{"formula": "Ti2NiB2", "sg": "Cmmm", "xc": "TM", "remark": "doubtful: it includes the strain energy of another functional's geometry", "energy of formation [eV per atom]": -0.82}